DFT results

Compound	Symmetry	Functional	Result
O4 Pt1 V1	I41md	r²SCAN+rVV10	largest atomic moment 0.83 μB; magnetisation 0.00 T; lead of parallel spins over the best other order -7 meV per magnetic atom
Ac1 Ge1 Ni1(112) slab	I41md	r²SCAN	adsorption energy of whole CH4 in r2SCAN -0.16 eV